Calculations on O atom adsorbed on Mo(110) at an O precoverage of 4.6 nm⁻² (cell cross-section 1.75 nm^2) with RPBE//rev-vdW-DF2 (remark: the same calculation in rev-vdW-DF2 missed its lab check on clean surfaces) yield a formation energy (against H2O(g) and H2(g)) of -1.20 eV.

With r2SCAN, we obtain for Mo_Ti in rutile (TiO2) a distance from the Mo atom to its nearest neighbour, O (charge +1) of 1.89 Å, a displacement of the Mo atom from the lattice site (charge +1) of 0.02 Å, a distance from the Mo atom to its nearest neighbour, O (charge 0) of 1.98 Å, a displacement of the Mo atom from the lattice site (charge 0) of 0.00 Å, a distance from the Mo atom to its nearest neighbour, O (charge -1) of 2.02 Å and a displacement of the Mo atom from the lattice site (charge -1) of 0.00 Å.

With PBEsol on r²SCAN geometries, we obtain for a knocked-on oxygen atom in SiO2 (α-quartz type, 2-fold Si coordination, 180 atoms per supercell, 0 K, a single 20.6 eV knock-on event about 3° off [000-1], at 45° to the vector to a bonded atom, aimed 1.2 Å wide of the Si atom 1.1 Å downrange) (remark: not checked against measurements) a potential energy over the perfect crystal's (at the trajectory's highest frame) of 15.13 eV.

Calculations on gaseous CH3NCO (10 Pa in 100 Pa N2) with unimolecular rate theory on CCSD(T)//PBE0-D3(BJ) (remark: the same calculation in ωB97M-V missed its lab check on main-group rates; faster routes may be missing; the fastest channel needs a change of spin, so may be far slower) yield a log10 of an upper bound on the total one-step unimolecular decomposition rate in s⁻¹ (100 °C) of -25.6, a log10 of an upper bound on the total one-step unimolecular decomposition rate in s⁻¹ (200 °C) of -17.1, a log10 of an upper bound on the total one-step unimolecular decomposition rate in s⁻¹ (300 °C) of -11.6, a log10 of an upper bound on the total one-step unimolecular decomposition rate in s⁻¹ (400 °C) of -7.8 and a temperature at which an upper bound on the total one-step unimolecular decomposition rate reaches 0.01 s⁻¹ of 655 °C.